Simulation summary

crystal; space group; method; result
Zr2Zn2In; No. 65; DFT-r2SCAN; mean imaginary dielectric constant ε₂ due to interband transitions at wavelengths of 800 to 2500 nm 28
C3H4ON2S; No. 2; r²SCAN+rVV10; "nearest-neighbour bond length d(H–N) 1.03 Å; nearest-neighbour bond length d(C–H) 1.09 Å; nearest-neighbour bond length d(C–O) 1.22 Å; nearest-neighbour bond length d(C–N) 1.34 Å; nearest-neighbour bond length d(C–S) 1.66 Å"
Rh3Sb2Te2; No. 14; DFT-r2SCAN; "mean Bader charge on rhodium atoms -0.37 e; mean Bader charge on antimony atoms 0.52 e; mean Bader charge on tellurium atoms 0.03 e"
Co2F5; Cc; r²SCAN+U; me*[010] 48 m0
Cs2Se2Cl; No. 12; r²SCAN+rVV10; "solar energy absorption of an opaque layer 78 %; luminous transmittance of a 10 nm thick film 79 %; hyperbolic bandwidth 0.00 eV; mean imaginary dielectric constant ε₂ due to interband transitions at wavelengths of 800 to 2500 nm 7.6"
KSr2TaO5; No. 71; DFT-r2SCAN; "m*h,b 1.4 m0; mh* along c 12 m0; hole effective mass along a 17 m0"
BaPdTe; No. 194; r²SCAN+rVV10 shifted to the HSE06 gap; "ordinary index no at 589 nm (E ⊥ c) 4.09; refractive index nc at 589 nm 3.33"
PtAu2Zn8; No. 12; DFT-r2SCAN; maximum ρλ over the transport axes 13.1 ×10⁻¹⁶ Ω m²